DFT-r2SCAN run on Si replacing Mo at the (211) twin in C11b-structured MoSi2, Γ = 1/0.85 nm⁻² (antisite atoms) (remark: not checked against measurements) finished: fracture-surface segregation energy of an antisite atom in MoSi2, from a bulk substitutional site to its most stable site on either fracture surface, negative if bound = -4.54 eV
r²SCAN+rVV10 run on Mo substituting for Si at the coincidence interface of tetragonal MoSi2(110) with bilayer graphene, 1 antisite per 0.71 nm² of interface, 4:13 coincidence of surface cells, twist angle 13.9°, in-plane strains of 2.1% and 1.8% in graphene (remark: not checked against measurements; an idealized interface, with no sites tried inside the graphene) finished: free-surface segregation energy from a substitutional site in bulk MoSi2 (negative if bound) (antisite atom on the graphene fracture surface) = 3.20 eV
DFT-r2SCAN run on substitutional Cu on Mo sites at the MoSi2(110)/TiN(111) interface (tetragonal MoSi2, N-terminated TiN), one solute per 0.71 nm² of interface, lattice-matched at 4:9 surface cells with a 0.1° twist, mismatch strain of 0.9% and 0.6% taken up by TiN (remark: not checked against measurements; an idealized interface, with no sites tried inside the TiN; the fracture surfaces are metastable) finished: E_seg,FS (substitutional site in bulk MoSi2, solute on the MoSi2 fracture surface, negative if favourable) = -4.12 eV
DFT-r2SCAN run on substitutional Mn on Mo sites at the MoSi2(110)/TaN(0001) interface (tetragonal MoSi2, Ta-terminated WC-type TaN), one solute per 0.71 nm² of interface, lattice-matched at 4:9 surface cells with a 0.1° twist, mismatch strain of 2.8% and 2.5% taken up by TaN (remark: not checked against measurements; an idealized interface, with no sites tried inside the TaN; the host has moments that may be an artifact; the conductor would break within itself first) finished: E_seg,FS (substitutional site in bulk MoSi2, solute on the MoSi2 fracture surface, negative if favourable) = -1.38 eV